Within DFT-HSE06, oxygen vacancy near the a-ZrO2/a-Al2O3 interface (distance to interface 2 = 3.1 Å, in a-ZrO2, Zr coordination number 2) (remark: one site in one model; the glass itself may hold the carrier; not converged with the cell's size; this method missed its lab check; includes rebonding) is found to have a vertical level above valence band of amorphous ZrO2 (charge 0 to +1) of 3.48 eV, a relaxation energy after the vertical transition (charge 0 to +1) of 1.00 eV and a mass-weighted displacement ΔQ between the charge states (+1/0) of 4.5 amu^½ Å.